DFT results

Crystal; Symmetry; Case; Functional; Remark; Directionally averaged hole effective mass (harmonic mean) [m_0]
CTe₂; Pnma, orthorhombic; -; r²SCAN+rVV10; -; 0.581
MgHg₂Be₂Te₅; I4̄m2, tetragonal; -; revTPSS; -; 0.230
Cs₂AuP; Cmcm, orthorhombic; -; SG4; -; 0.693
In₂GaAlO₆; Cm, monoclinic; biaxially strained by -0.5% in the (010) plane; DFT-r2SCAN; doubtful; 2.029